## CoRhAs [Pnma]
r²SCAN results
bulk modulus K: 143 GPa

## KFe2Ge3O8(OH)3 [P6_3/m]
r2SCAN+U results
bulk modulus K: 133 GPa

## BiCuO3 [R3c]
r²SCAN results
bulk modulus K: 127 GPa

## BeCoAlO4 [Pnma]
r2SCAN+U results
bulk modulus K: 246 GPa

## Rh3Sn [Pm-3m]
r²SCAN results
bulk modulus K: 223 GPa

## Ba4Nb4O11 [P4/mmm]
r²SCAN results
bulk modulus K: 162 GPa

## Zr3TaRe4 [Im-3m]
r²SCAN results
bulk modulus K: 227 GPa

## YPdPt4Al2 [I4/mmm]
r²SCAN results
bulk modulus K: 181 GPa